According to DFT-PBE, the (010) surface of BiSb3S2Te4 (Cm) (4.2 Å film) has a mean nearest-neighbor separation of 2.655 angstrom, a film thickness (nucleus to nucleus) of 4.978 angstrom and a minimum atomic pair distance r_min of 2.439 angstrom.